a-La$_{2}$O$_{3}$/a-HfO$_{2}$ stack, O atom (bonded to 3 La at 2.25 to 2.35 Å; 3.8 Å from the defect's centre; 6.1 Å into the amorphous La2O3 from the interface) at an O vacancy (charge 0; 3.5 Å into the amorphous La2O3 from the interface) in a stack by HSE06 ΔSCF (remark: atoms' shifts narrowly missed their lab check; one small model of the interface; includes a wider rearrangement of the stack; atoms move off their sites; the atoms were relaxed in a higher electronic state) → O 1s BE shift (reference: mean peak position inside the amorphous La$_{2}$O$_{3}$, defect absent) -0.14 eV
a-Al$_{2}$O$_{3}$/a-SiO$_{2}$ stack, O atom (bonded to 1 Si at 1.61 Å and 1 Al at 1.75 Å with an angle of 118°; 2.4 Å from the defect's centre; 0.4 Å into the amorphous SiO2 from the interface) at an O vacancy with added H (charge -1; 1.4 Å into the amorphous Al2O3 from the interface) in a stack by HSE06 ΔSCF (remark: atoms' shifts narrowly missed their lab check; one small model of the interface; includes a wider rearrangement of the stack) → O 1s core-level shift relative to the same atom in the defect-free structure -0.52 eV
amorphous oxide with a metal composition of In:Ga:Zn = 2:3:1, O atom (neighbours Ga at 1.83 Å (which has 4 O), Zn at 1.95 Å (4 O), Zn at 1.98 Å (4 O); 2.85 Å from the defect) at an O vacancy with one H 3.9 Å away (charge -1; as H on metal; the missing O was bonded to 1 In, 2 Ga and 1 Zn; the metals nearest to the vacant site are Zn at 1.5 Å, Ga at 1.8 Å, Ga at 2.1 Å, Zn at 2.6 Å and In at 3.6 Å) by LAK ΔSCF on r2SCAN geometries (remark: not checked against measurements; a learned potential made the glass; metals trap two of the electrons, and in HSE06 such forms are almost never as stable as charge +1; without the cell's charged background, about 0.2 eV higher per unit of positive charge) → O 1s chemical shift in binding energy, referenced to the average of all O sites in the defect-free film -0.42 eV
a-ZrO$_{2}$/a-SiO$_{2}$ stack, O atom (bonded to 1 Si at 1.63 Å and 2 Zr at 2.12 to 2.19 Å; 5.0 Å from the defect's centre; 0.1 Å into the amorphous ZrO2 from the interface) at an O vacancy (charge 0; 2.8 Å into the amorphous ZrO2 from the interface) in a stack by PBEsol ΔSCF on HSE06 geometries (remark: atoms' shifts narrowly missed their lab check; one small model of the interface; includes a wider rearrangement of the stack; atoms move off their sites) → O 1s core-level shift relative to the same atom in the defect-free structure 0.66 eV, initial-state contribution to the O 1s core-level shift relative to the same atom without the defect 0.86 eV, core-hole screening contribution to the O 1s shift with respect to the same atom in the absence of the defect -0.20 eV
a-Al$_{2}$O$_{3}$/a-In$_{3}$GaZn$_{2}$O$_{8}$ stack, O atom (bonded to 2 Al at 1.77 to 1.79 Å and 1 In at 2.18 Å; 2.6 Å from the defect's centre; 2.2 Å into the amorphous Al2O3 from the interface) at an O vacancy (charge +2; 1.2 Å into the amorphous Al2O3 from the interface) in a stack by PBEsol ΔSCF on HSE06 geometries (remark: atoms' shifts narrowly missed their lab check; one small model of the interface; includes a wider rearrangement of the stack) → O 1s core-level shift relative to the same atom in the defect-free structure 0.04 eV, initial-state contribution to the O 1s core-level shift relative to the same atom without the defect -0.03 eV, core-hole screening contribution to the O 1s shift with respect to the same atom in the absence of the defect 0.07 eV
amorphous oxide with a metal composition of In:Ga:Zn = 1:3:2, O atom (neighbours Ga at 1.82 Å (which has 4 O), Ga at 1.88 Å (4 O), In at 2.11 Å (5 O)), defect-free, melt-quenched sample 6 by r2SCAN ΔSCF (remark: not checked against measurements; a learned potential made the glass) → O 1s chemical shift in binding energy, referenced to the average of all O sites in the defect-free film 0.16 eV
amorphous oxide with a metal composition of In:Ga:Zn = 3:1:2, hydroxyl's O at interstitial H (charge -1; with two electrons trapped on metals) by r2SCAN ΔSCF (remark: a learned potential made the glass; without the cell's charged background, about 0.2 eV higher per unit of positive charge; most sites may ionize in a larger cell; some sites aren't minima in HSE06; some sites include a lasting rearrangement of the glass; most sites are probably less stable than at charge +1) → O 1s ⟨ΔE$_{b}$⟩ over 28 sites (zero at the mean O binding energy of the film without defects) 1.29 eV, O 1s core-level shift (CLS) from the mean O 1s BE of the defect-free film, minimum across 28 sites 0.42 eV, E$_{b}$(O 1s, highest of 28 sites) − E$_{b}$(O 1s, defect-free film mean) 2.40 eV, O 1s core-level shift (CLS) from the mean O 1s binding energy of the defect-free film, averaged over the 8 sites with 2 In and 1 Zn nearest neighbours 1.38 eV, O 1s core-level shift (CLS) from the mean O 1s binding energy of the defect-free film, averaged over the 5 sites with 1 In and 1 Ga nearest neighbours 1.45 eV, O 1s ⟨ΔE$_{b}$⟩ over the 3 sites with bonds to 1 In, 1 Ga and 1 Zn (zero at the mean O binding energy of the film without defects) 1.92 eV
amorphous oxide with a metal composition of In:Ga:Zn = 2:1:3, O atom (of a hydroxyl; neighbours Zn at 2.03 Å (which has 3 O), Zn at 2.10 Å (3 O), Zn at 2.10 Å (4 O); H at 1.010 Å; 1.01 Å from the defect) at interstitial H (charge -1; as a hydroxyl; nearest metals Zn at 2.5 Å, Ga at 2.7 Å, Zn at 2.7 Å, In at 2.9 Å and In at 2.9 Å) by LAK ΔSCF on r2SCAN geometries (remark: a learned potential made the glass; it may ionize in a larger cell; metals trap two of the electrons, and in HSE06 such forms are almost never as stable as charge +1; includes a lasting rearrangement of the glass; without the cell's charged background, about 0.2 eV higher per unit of positive charge) → O 1s chemical shift in binding energy, referenced to the average of all O sites in the defect-free film 0.71 eV